Computed values

| formula | symmetry | case | theory | calculated band gap [eV] | expt. |
|---|---|---|---|---|---|
| Mg₂Be₄PN₃ | Cm | - | PBEsol | 0.30 | - |
| NiZnSe2 | R-3m | - | r2SCAN | 0.00 | - |
| rock-salt RbF | Fm3̄m | - | HSE06 | 7.45 | band gap = 10.3 eV (NaCl structure) |
| La₃NbO₇ | Cmcm | - | PBEsol | 2.87 | La3NbO7 (phase not stated): band gap = 3.9 eV (powder) |
| cassiterite (SnO₂) | - | (101) face, 10.8 Å film | revPBE+D3(BJ) | 0.63 | bulk SnO2 (P42/mnm): band gap = 3.47 eV (298 K) |
| Cd4P6ICl | C2 | - | revPBE | 1.14 | - |
| Mg4SiGe | P4/mmm | (101) surface, 10.9 Å film | r2SCAN | 0.73 | - |
| In2PAs | P3m1 | (11-20) surface, 8.4 Å film | PBE | 1.32 | - |
| ordered Hf₀.₂₅Zr₀.₇₅S₂ | C222 | - | HSE06 | 1.16 | - |
| (112̄0) ordered CdS₀.₅Se₀.₅ surface | P3m1 | 8.6 Å film | HSE06 | 2.61 | - |
| ordered Al₀.₅In₀.₅GaO₃ | R3 | - | HSE06 | 4.40 | - |
| W3Ag | Cmmm | (010) surface, 6.6 Å film | PBEsol | 0.00 | - |
| zinc-blende TiC | F-43m | (110) surface, 5.0 Å film | LDA | 0.00 | - |
| Li₄GeS₄ | Cmcm | - | HSE06@PBE | 3.03 | Li4GeS4 (orthorhombic, Pnma): band gap = 4.13 eV |
| (001) TiGeSi surface | P2/c | 4.3 Å film | PBEsol | 0.00 | - |
| NaAgSc₂Te₃Se | P4/mmm | - | PBE | 0.00 | - |
| TaS₂ | R3̄m | isolated sheet, 4 layers | WC | 0.00 | - |
| (101) delta′-Ti₂N surface | I4₁/amd | 11.2 Å film | PBE | 0.00 | - |
| HgSiCSe | R3m | isolated sheet, 3 layers | PBE+rVV10L | 0.00 | - |
| ordered Mg₁.₅Cd₀.₅H₃F | Amm2 | - | HSE06@PBE | 3.92 | - |
| ordered In₀.₅Ga₀.₅P₀.₇₅Sb₀.₂₅ | Pm | - | PBE+D3(BJ) | 0.00 | - |
| ordered Al₀.₇₅In₀.₂₅Sb | Pm3̄m | - | PBE | 0.00 | - |
| WTi3Se5TeS2 | P3m1 | - | rVV10 | 0.00 | - |
| NaLi3F4 | Pm-3m | - | PBE | 7.64 | - |